Simulation summary

When a neutral selenium vacancy (VSe) (site 1 of 3) in a sheet of InGa5Te3Se3 (periodic cell with 36 atoms) is calculated with r2SCAN (remark: doubtful), the IP is 5.3 eV.
We ran r2SCAN on the (11-20) surface of InMnGaF6 (P312) (8.1 Å film) and found that its IP is 6.0 eV.
When a (001) film of Lu2ZrO5 (about 11 Å thick (on the ordered crystal's own axes), with Sc for the outermost Lu) is calculated with vdW-DF2, the IP is 5.5 eV.
When the Cu2HgSiSSe3 (010) surface (Cm) (film thickness 12.0 Å) is calculated with LDA, the IP is 5.5 eV.
We ran r2SCAN+rVV10+SOC on the (11-20) face of TlBr (thallium monobromide) (P63/mmc) (film thickness 11.2 Å) and found that its IP is 5.3 eV.
We ran PBEsol on the BaCF (010) surface (C2/m) (film thickness 8.7 Å) (remark: doubtful: the cell isn't fully relaxed) and found that its IP is 4.1 eV.
We ran r2SCAN on the Ge5S2SeTe2 (010) surface (Cm) (film thickness 5.9 Å) and found that its IP is 4.9 eV.
We ran r2SCAN on the Mg2Cd3STe4 (100) surface (Imm2) (film thickness 6.7 Å) and found that its IP is 5.8 eV.
When the Li2TaO3 (010) surface (C2/m) (film thickness 4.4 Å) is calculated with LAK, the IP is 4.9 eV.
We ran PBEsol on the (110) surface of HfTiSe4 (Imma) (5.2 Å film) and found that its IP is 5.6 eV.
We ran HSE12s+SOC on the CaAl2Si2-type BaMg2As2 (11-20) surface (P-3m1) (film thickness 8.9 Å) and found that its IP is 4.4 eV.
When the CaHOAt (010) surface (C2/m) (film thickness 10.4 Å) is calculated with PBEsol, the IP is 5.5 eV.
When the Ga2V2O7 (110) surface (C2/m) (film thickness 4.9 Å) is calculated with HSE06 (remark: doubtful: the cells may be in different spin or electronic states, so their differences needn't come from the stated change), the IP is 6.1 eV.
When the InZnVF6 (11-20) surface (P312) (film thickness 5.3 Å) is calculated with PBEsol, the IP is 4.3 eV.
We ran HSE06 on the NaCaP (110) surface (F-43m) (film thickness 14.2 Å) and found that its IP is 4.2 eV.
When a lutetium dopant on a scandium site (LuSc) in a sheet of ScI3 (scandium(III) iodide) (1/8 substitution) is calculated with r2SCAN+D3(BJ)-ATM, the IP is 6.6 eV.
When the CdHg2Se2Te (100) surface (Cmc21) (film thickness 6.6 Å) is calculated with r2SCAN, the IP is 5.8 eV.
When a sheet of ZrSn2Se6 (P-31m) (2 layers) is calculated with HSE06+D3, the IP is 6.7 eV.
We ran TASK on the (001) surface of IrSbTe (P213) (12.8 Å film) and found that its IP is 4.8 eV.
When a (11-20) surface slab of MgHgI2 (thickness t ≈ 8 Å (ordered-cell indices), Cl substitution at the outermost I sites) is calculated with rMS-RPBEl, the IP is 5.1 eV.
We ran PBEsol on the Ti2RuNiSb2 (110) surface (I-42d) (film thickness 4.2 Å) and found that its IP is 4.2 eV.
When the MgCrO3 (10-11) surface (R-3) (film thickness 8.2 Å) is calculated with HSE06, the IP is 5.3 eV.
We ran HSE06 on the (010) surface of ScNb2O6 (P21/c) (4.8 Å film) (remark: doubtful: the k-points may have missed a band edge, or a crossing of bands) and found that its IP is 4.0 eV.
We ran HSE06 on the K2YO6I (110) surface (Fm-3m) (film thickness 5.8 Å) and found that its IP is 6.6 eV.